{"formula": "Hf2ZrScAl6", "sg": "No. 5", "xc": "vdW-DF3-opt2", "remark": "doubtful: it includes the strain energy of another functional's geometry", "energy relative to the composition-weighted average of HfZrAl3 and HfScAl3 in their C2 forms [meV/atom]": 5.876}